Computed values

Within optB88-vdW//rev-vdW-DF2, the Al(CH3)Cl2* fragmentation step giving AlCl2* + CH3* on an Co(0001) slab (remark: the same calculation in rev-vdW-DF2 missed its lab check; no saddle, as the path falls straight to the products; a reactant or product has no intact minimum) is found to have an energy of the proposed path's top relative to the gas-phase reactant of -1.31 eV.